Task: estimate the DFT-r2SCAN result for an O atom (bonded to 1 In and 3 Zn; 3.72 Å from the defect) at interstitial H (charge -1; as a hydroxyl; nearest metals Zn at 2.3 Å, Zn at 2.5 Å, Ga at 2.6 Å, Zn at 2.6 Å and Ga at 2.7 Å) in amorphous InGaZnO4 (a-InGaZnO4) (remark: such values missed their lab check; a learned potential made the glass; metals trap two of the electrons, and in HSE06 such forms are almost never as stable as charge +1; the sign means little, as η is near 1).
Answer: C_Q(¹⁷O) -3.30 MHz and quadrupolar asymmetry 0.90

Q: What does HSE06 on r2SCAN geometries give for an O atom (bonded to 3 In and 1 Zn; 3.96 Å from the defect) at an O vacancy holding one H (charge +1; as H on metal; the missing O was bonded to 3 In; nearest metals In at 2.1 Å, In at 2.3 Å, In at 2.4 Å, In at 2.9 Å and Zn at 3.2 Å) in amorphous InGaZnO_x (In/Ga/Zn molar ratio 10/1/1) (remark: such values missed their lab check; a learned potential made the glass)?
A: The C_Q(¹⁷O) is 2.72 MHz.

Task: estimate the LAK on r2SCAN geometries result for an O atom (bonded to 2 In and 2 Zn; to 3 In and 1 Zn without the defect; 2.17 Å from the defect) at an O vacancy holding one H (charge -1; as H on metal; the missing O was bonded to 3 In and 1 Zn; nearest metals In at 1.7 Å, Zn at 2.0 Å, Zn at 2.2 Å, Zn at 2.7 Å and Zn at 3.0 Å) in amorphous In-Zn-O with In:Zn = 1:3 (remark: such values missed their lab check; a learned potential made the glass; it may ionize in a larger cell; metals trap two of the electrons, and in HSE06 such forms are almost never as stable as charge +1).
Answer: C_Q(¹⁷O) 3.77 MHz

Task: estimate the r2SCAN with semicore states result for an O atom (bonded to 4 In at 2.11 to 2.64 Å) in amorphous InGaZnO_x (In/Ga/Zn molar ratio 4/1/1) (quenched, defect-free, sample ID 4) (remark: such values missed their lab check; a learned potential made the glass).
Answer: C_Q(¹⁷O) -2.17 MHz